First-principles data

When Hf4AlGeB2 (Amm2) is calculated with DFT (r2SCAN), the calculated band gap is 0.00 eV.

We ran HSEsol on Mg₅Zn₄ (100) (I4/mmm, no. 139) (17.5 Å thick film) and found that its calculated band gap is 0.00 eV.

When a 2D sheet of PbZnTe₂ (R3m, no. 160) (3 ML) is calculated with sX-LDA, the calculated band gap is 1.10 eV.

When rocksalt ScSe (110) (Fm3̄m, no. 225) (21.0 Å thick film) is calculated with hybrid DFT (HSE06), the calculated band gap is 0.00 eV.